First-principles data

Task: estimate the GW (G₀W₀@PBE) result for matlockite-type SrFCl (P4/nmm).
Answer: calculated energy band gap 8.74 eV